Simulation summary

With r²SCAN+rVV10, we obtain for monoclinic Ba8Ga3 in No. 12 a heat of formation of -0.28 eV atom⁻¹.
With r²SCAN+U, we obtain for monoclinic NiFe2Si2O8 in No. 14 a volumetric mass density of 4.21 g/cc and an energy relative to the most stable decomposition products of 60 meV per atom.
Calculations on triclinic Zr12Sn2TcSiO32 in No. 1 with DFT (r2SCAN) (remark: the magnetic order is undecided) yield a maximum local moment m_max of 1.70 μB, a saturation magnetization of 0.06 T and an energetic preference for ferromagnetism over the lowest-lying alternative ordering of 0.0 meV per magnetic atom.
With DFT (r2SCAN), we obtain for hexagonal ZrCu2Zn3(10-10) surface in No. 191 a surface formation energy of 1.67 J/m2.
With DFT (r2SCAN), we obtain for rhombohedral Ba4CoTa2NbO12 in No. 166 a heat of formation of -3.06 eV atom⁻¹.
Calculations on trigonal CaSnTeO6 in No. 149 with DFT (r2SCAN) yield a volumetric mass density of 5.25 g/cc, an energy relative to the most stable decomposition products of -16 meV per atom and an E_coh of 4.69 eV atom⁻¹.
Calculations on tetragonal Pt3Ga5 in No. 87 with DFT (r2SCAN) yield a heat of formation of -0.60 eV atom⁻¹.
With r²SCANh, we obtain for tetragonal Cd16Be3SnS20 in No. 82 a net magnetization of 0.00 μB per atom.